First-principles data

monoclinic Pb₆STe₅ (space group C2/m)
functional: optB88-vdW
remark: doubtful
hole mass (harmonic mean over directions): 0.185 m_e

monoclinic CsTlSe (space group C2/m)
functional: r²SCAN
remark: doubtful
hole mass (harmonic mean over directions): 2.244 m_e

tetragonal CaGaAlTe₄ (space group P4/nbm)
functional: GGA-PBEsol
hole mass (harmonic mean over directions): 0.258 m_e
shear modulus (Hill average): 17.19 GPa
Young's modulus (Hill average): 43.46 GPa
elastic constant C11: 42.32 GPa
elastic constant C12: 25.61 GPa

tetragonal CsNaPdH₂ (space group I4mm)
functional: r²SCAN
hole mass (harmonic mean over directions): 0.649 m_e

Ba2TiPdO6 (space group Fm-3m)
functional: rSCAN
remark: doubtful
hole mass (harmonic mean over directions): 2.950 m_e

orthorhombic ordered Rb₀.₅K₀.₅BrF (space group Cmcm)
functional: optB88-vdW
hole mass (harmonic mean over directions): 1.877 m_e
energy of mixing from KBrF and RbBrF in the I4/mmm structure: 5.752 meV/atom

monoclinic ordered Lu₂In₀.₅Ga₀.₅N₃ (space group P2/m)
functional: GGA-PBEsol
remark: doubtful
hole mass (harmonic mean over directions): 0.548 m_e

trigonal ordered Rb₀.₅K₁.₅NaAs (space group P3m1)
functional: vdW-DF-cx
remark: doubtful: the gap is so narrow that the bands may be inverted
hole mass (harmonic mean over directions): 0.840 m_e

monoclinic ordered Cd₀.₂₅Mg₀.₇₅S₀.₅Te₀.₅ (space group Pm)
functional: AM05+U
remark: doubtful
hole mass (harmonic mean over directions): 0.418 m_e

rhombohedral MgCN₂ (space group R3̄m)
functional: GLLB-SC
remark: doubtful: the differences between the cells may be largely numerical noise or rounding
hole mass (harmonic mean over directions): 1.526 m_e

cubic TaIrSi (space group F4̄3m)
functional: r²SCAN
hole mass (harmonic mean over directions): 0.675 m_e
shear modulus (Hill average): 94.80 GPa
Young's modulus (Hill average): 250.0 GPa
elastic constant C11: 322.7 GPa
elastic constant C12: 183.3 GPa

tetragonal CsRbK₂OI₂ (space group I4mm)
functional: rSCAN
remark: doubtful
hole mass (harmonic mean over directions): 2.038 m_e

tetragonal LiMg₂NTe (space group P4/mmm)
functional: GGA-PBEsol
hole mass (harmonic mean over directions): 0.345 m_e
shear modulus (Hill average): 56.02 GPa
Young's modulus (Hill average): 133.3 GPa
elastic constant C11: 149.7 GPa
elastic constant C12: 47.92 GPa

orthorhombic GaAl₂B₂P₅ (space group Imm2)
functional: GGA-PBEsol
remark: doubtful: the gap is so narrow that the bands may be inverted
hole mass (harmonic mean over directions): 0.328 m_e

PbFCl-type LaSeF (space group P4/nmm)
functional: LDA
hole mass (harmonic mean over directions): 0.472 m_e

Zn2Ga2O5 (space group R3m)
functional: r²SCAN
hole mass (harmonic mean over directions): 1.307 m_e

RbIn2BiI6 (space group R3)
functional: vdW-DF3-opt2
hole mass (harmonic mean over directions): 0.798 m_e

RbKSe (space group F-43m)
functional: TASK
remark: doubtful
hole mass (harmonic mean over directions): 3.746 m_e

rhombohedral SrCO₃ (space group R3m)
functional: LDA
hole mass (harmonic mean over directions): 1.697 m_e

cubic TlKHgTe (space group F4̄3m)
functional: mBJ
remark: doubtful
hole mass (harmonic mean over directions): 1.475 m_e

orthorhombic YLu₂TaO₇ (space group Cmcm)
functional: GAM
hole mass (harmonic mean over directions): 1.645 m_e

rhombohedral SrAl₂SnO₆ (space group R3̄)
functional: LDA
hole mass (harmonic mean over directions): 1.984 m_e

trigonal KRhO₂ (space group P3̄m1)
functional: r²SCAN
hole mass (harmonic mean over directions): 3.532 m_e

hexagonal CsIF₂ (space group P6₃/mmc)
functional: r²SCAN
hole mass (harmonic mean over directions): 2.120 m_e

CsSnGaF6 (space group P1)
functional: HSE06
remark: doubtful
hole mass (harmonic mean over directions): 2.479 m_e

tetragonal Ca₃AsIBr₂ (space group P4/mmm)
functional: TM
hole mass (harmonic mean over directions): 0.369 m_e

rhombohedral Sc₄In₂YN₇ (space group R3m)
functional: r²SCAN
hole mass (harmonic mean over directions): 0.420 m_e

rhombohedral CaCdO₂ (space group R3̄m)
functional: r²SCAN
hole mass (harmonic mean over directions): 0.822 m_e

trigonal Hf₂SnS₂Se₄ (space group P3m1)
functional: MS1
hole mass (harmonic mean over directions): 0.286 m_e

monoclinic ordered MgSe₁.₅S₀.₅ (space group Pm)
functional: HSE06
remark: doubtful
hole mass (harmonic mean over directions): 0.552 m_e

monoclinic Ba₄SbICl₄ (space group Cm)
functional: GGA-PBEsol
remark: doubtful
hole mass (harmonic mean over directions): 1.679 m_e

monoclinic Y₄In₂O₉ (space group Cm)
functional: GGA-PBEsol
remark: doubtful
hole mass (harmonic mean over directions): 2.143 m_e